Computed values

r2SCAN on r2SCAN+rVV10 geometries predicts that the Fe-for-Ti substitution complexed with V_O at a tetragonal PbTiO3 180° DW (wall plane (110)) (a, b clamped (SrTiO3), charge +1, sites (0.5, 0.5, 0.5) and (0.5, 0.5, 0) of the non-polar high-symmetry parent cell, one defect per 91 Å² of wall area) (remark: not checked against measurements; the wall slides freely from some places; uncorrected for its images' field, which can attract the wall) has a maximum cumulative energy rise as the domain wall passes the defect, easier direction of 0.539 eV and a maximum cumulative energy rise as the domain wall passes the defect, harder direction of 0.862 eV. HSE06 on r2SCAN+rVV10 geometries predicts that Ce dopant on the Hf site at the 180° (010) domain wall in orthorhombic Pca2_1 Hf0.5Zr0.5O2 (same tetragonal pattern in both domains, no polar-layer offset, cation species alternating by plane along [001], defect charge 0, site (0, 0, 0) of the nonpolar parent cell, wall area per defect 53 Å², wall moving by the shift-inside path (O stays within its cation tetrahedron)) (remark: not checked against measurements; the wall slides freely from some places) has a maximum cumulative energy rise as the domain wall passes the defect, easier direction of 0.366 eV and a maximum cumulative energy rise as the domain wall passes the defect, harder direction of 0.375 eV. r2SCAN on r2SCAN+rVV10 geometries gives a vacancy of O at the head-to-tail 90° domain wall on (011) in polar orthorhombic (Pca21) HfO2 (a twin that exchanges b and c, by the operation (a,c,b), charge 0, defect at (0.25, 0.75, 0.25) of the non-polar parent's cell, O site 3-fold in one domain and 4-fold in the other, one defect per 74 Å² of wall, wall moving with oxygen staying in its cation tetrahedron) (remark: not checked against measurements; the wall slides freely from some places) a maximum cumulative energy rise as the domain wall passes the defect, easier direction of 0.304 eV and a maximum cumulative energy rise as the domain wall passes the defect, harder direction of 0.583 eV.